Simulation summary

Compound	Space group	Case	Theory	Remark	Result
InGaZnO₄	P2/m	(Mg_Zn + Zn_Ga) complex, Ga and Zn ordered in rows, charge -1, atom: O with 1 Ga at 1.85 Å, 1 Mg at 1.94 Å and 2 Zn at 1.95 to 2.34 Å, 1.9 Å from the defect	HSE06 ΔSCF on r²SCAN geometries	such values missed their lab check	oxygen 1s core-electron binding energy minus its value at the same site in the defect-free lattice -1.00 eV; O 1s XPS chemical shift vs. the mean of all oxygen sites in the defect-free crystal -0.93 eV
α-quartz SiO₂	P3₂21	(Hf_Si + Oᵢ) complex, charge -2, atom: O with 1 Si at 1.70 Å and 1 Hf at 2.01 Å, part of the defect	HSE06 ΔSCF on r²SCAN geometries	such values missed their lab check	O 1s XPS chemical shift relative to the defect-free host -4.42 eV